We ran ωB97M-V//ωB97X-D3(BJ) on gaseous SiH3(NiPr2) (name: (diisopropylamino)silane (DIPAS)) and found that its N 2p character of the orbital vacated on vertical ionization is 69 %, its C 2p character of the orbital vacated on vertical ionization is 15 %, its H 1s character of the orbital vacated on vertical ionization is 11 % and its r_rms (ionized orbital, vertical ionization) is 1.7 Å.

We ran ωB97M-V//ωB97X-D3(BJ) on gaseous InH2(NHMe) (name: dihydrido(methylamido)indium) and found that its N 2p character of the orbital vacated on vertical ionization is 79 %, its H 1s character of the orbital vacated on vertical ionization is 10 %, its In 5p character of the orbital vacated on vertical ionization is 7 % and its r_rms (ionized orbital, vertical ionization) is 1.4 Å.

We ran ωB97M-V//ωB97X-D3(BJ) on gaseous ZrCl3(NEt2) (name: trichloro(diethylamido)zirconium) and found that its N 2p character of the orbital vacated on vertical ionization is 61 %, its C 2p character of the orbital vacated on vertical ionization is 10 %, its Zr 4d character of the orbital vacated on vertical ionization is 10 %, its H 1s character of the orbital vacated on vertical ionization is 9 %, its Cl 3p character of the orbital vacated on vertical ionization is 7 % and its r_rms (ionized orbital, vertical ionization) is 1.8 Å.

We ran ωB97M-V//ωB97X-D3(BJ) on gaseous TiCl3(NEt2) (name: trichloro(diethylamido)titanium) and found that its N 2p character of the orbital vacated on vertical ionization is 56 %, its Ti 3d character of the orbital vacated on vertical ionization is 12 %, its Cl 3p character of the orbital vacated on vertical ionization is 11 %, its C 2p character of the orbital vacated on vertical ionization is 10 %, its H 1s character of the orbital vacated on vertical ionization is 8 % and its r_rms (ionized orbital, vertical ionization) is 1.8 Å.